DFT results

r2SCAN with HSE06 band edges gives Dy_Ga in GaP (in the growth that favours it most) (remark: further charges may be stable) an E_form at the VBM (q = 0) of 2.58 eV.
r2SCAN+rVV10 with HSE06 band edges gives Br_Se in orthorhombic SiSe₂ (in the growth that favours it most) an E_form at the VBM (q = +1) of 0.09 eV, an E_form at the VBM (q = 0) of 1.57 eV and an E_form at the VBM (q = -1) of 3.59 eV.